Task: estimate the r²SCAN+rVV10 result for bilayer NbSeS (remark: this method failed a lab check: work of separation).
Answer: energy per unit area required to separate the layers 0.392 J m-2

Q: What does r²SCAN+rVV10 give for P42/mnm SnO2(100) on P-4m2 AlInP2(100) [zincblende (110)], fit 2?
A: The work per unit area to separate the interface into two free surfaces is 1.70 J m-2, the shortest interfacial contact distance is 1.70 Å and the interface dipole barrier is 0.341 eV.

Q: What does r²SCAN+rVV10 give for P3121 Te(10-10) on I-42d CuGaS2(110)?
A: The work per unit area to separate the interface into two free surfaces is 0.233 J m-2, the shortest interfacial contact distance is 2.61 Å and the interface dipole barrier is -0.588 eV.

Q: What does r²SCAN+rVV10 give for a tetragonal Ti5Te4(100)/cubic PbTe(110) junction (remark: this method failed a lab check: work of separation)?
A: The work per unit area to separate the interface into two free surfaces is 0.300 J m-2.

Task: estimate the r²SCAN+rVV10 result for Ir(111) on Li2CO3(001) (zabuyelite structure) (remark: this method failed a lab check: a work of adhesion's change between two substrates).
Answer: reversible work per unit area to separate the interface into two free surfaces 0.480 J m-2, work of adhesion (limited to the metal's work of cohesion) 0.476 J m-2 and equilibrium contact angle 147 degrees

Task: estimate the r²SCAN+rVV10 result for I41/a CaWO4(101) on F-43m BAs(110).
Answer: work per unit area to separate the interface into two free surfaces 0.558 J m-2, shortest interfacial contact distance 1.53 Å and interface dipole barrier -1.69 eV

Q: What does r²SCAN+rVV10 give for a cubic BaF2(111)/monoclinic TaON(100) junction?
A: The work per unit area to separate the interface into two free surfaces is 1.19 J m-2, the shortest interfacial contact distance is 2.06 Å and the interface dipole barrier is -1.82 eV.

Task: estimate the r²SCAN+rVV10 result for a 4H SiC(11-20)/rhombohedral Ga2O3(01-12) junction.
Answer: work per unit area to separate the interface into two free surfaces 3.80 J m-2, shortest interfacial contact distance 1.67 Å and interface dipole barrier 0.812 eV

Task: estimate the r²SCAN+rVV10 result for a fcc Pt(111)/hexagonal TaS2(0001) junction.
Answer: work per unit area to separate the interface into two free surfaces 1.53 J m-2, shortest interfacial contact distance 2.26 Å and CPD -0.250 eV

Q: What does r²SCAN+rVV10 give for a half-Heusler ThNiSn(110)/tetragonal SnO2(100) junction?
A: The work per unit area to separate the interface into two free surfaces is 2.63 J m-2, the shortest interfacial contact distance is 2.06 Å and the interface dipole barrier is -2.57 eV.

Q: What does r²SCAN+rVV10 give for a zircon-type HfSiO4(101)/orthorhombic NaAlF4(010) junction?
A: The work per unit area to separate the interface into two free surfaces is 1.12 J m-2, the shortest interfacial contact distance is 2.13 Å and the interface dipole barrier is 1.02 eV.

Task: estimate the r²SCAN+rVV10 result for Fm-3m VN(100) on R-3m CuGaO2(01-12) (remark: this method failed a lab check: work of separation).
Answer: work per unit area to separate the interface into two free surfaces 1.98 J m-2

Task: estimate the r²SCAN+rVV10 result for a tetragonal Pd4S(110)/cubic RbF(100) junction (remark: this method failed a lab check: work of separation).
Answer: work per unit area to separate the interface into two free surfaces 0.595 J m-2

Q: What does r²SCAN+rVV10 give for a tetragonal BaSrTi2O6(110) [perovskite (100)]/tetragonal ThOS(001) junction?
A: The work per unit area to separate the interface into two free surfaces is 0.875 J m-2, the shortest interfacial contact distance is 2.60 Å and the interface dipole barrier is 0.675 eV.

Q: What does r²SCAN+rVV10 give for Pmc21 AlGaN2(100) [wurtzite (11-20)] on Pnma SrH2(100)?
A: The work per unit area to separate the interface into two free surfaces is 2.19 J m-2, the shortest interfacial contact distance is 1.71 Å and the interface dipole barrier is 1.61 eV.

Q: What does r²SCAN+rVV10 give for a fcc Ac(111)/trigonal BaMg2P2(0001) junction (remark: this method failed a lab check: work of separation)?
A: The work per unit area to separate the interface into two free surfaces is 1.13 J m-2.

Task: estimate the r²SCAN+rVV10 result for a fcc Al(100)/hexagonal CaTa4O11(10-12) junction (remark: this method failed a lab check: work of separation).
Answer: work per unit area to separate the interface into two free surfaces 1.25 J m-2

Q: What does r²SCAN+rVV10 give for Im-3m W(110) on F-43m CuBr(110) (remark: this method failed a lab check: work of separation)?
A: The work per unit area to separate the interface into two free surfaces is 2.26 J m-2.

Task: estimate the r²SCAN+rVV10 result for a fcc Au(111)/perovskite SrBiO3(011) junction (remark: this method failed a lab check: work of separation).
Answer: work per unit area to separate the interface into two free surfaces 0.745 J m-2

Q: What does r²SCAN+rVV10 give for a cubic CoGa(110)/monoclinic LuTaO4(010) junction (remark: this method failed a lab check: work of separation)?
A: The work per unit area to separate the interface into two free surfaces is 0.369 J m-2.

Q: What does r²SCAN+rVV10 give for P63/mmc SrCuAs(0001) on P-3m1 BaMg2Bi2(0001)?
A: The work per unit area to separate the interface into two free surfaces is 1.37 J m-2, the shortest interfacial contact distance is 2.73 Å and the interface dipole barrier is -1.89 eV.

Q: What does r²SCAN+rVV10 give for a tetragonal AlInP2(112) [zincblende (110)]/tetragonal BAsO4(100) junction?
A: The work per unit area to separate the interface into two free surfaces is 0.656 J m-2, the shortest interfacial contact distance is 1.60 Å and the interface dipole barrier is -0.923 eV.

Q: What does r²SCAN+rVV10 give for a CsCl-type ThTe(110)/cubic Mg2Ge(111) junction (remark: this method failed a lab check: work of separation)?
A: The work per unit area to separate the interface into two free surfaces is 1.18 J m-2.

Q: What does r²SCAN+rVV10 give for a hexagonal Ti(0001)/1T-PdTe2(0001) junction?
A: The work per unit area to separate the interface into two free surfaces is 2.80 J m-2, the shortest interfacial contact distance is 2.63 Å and the CPD is -0.266 eV.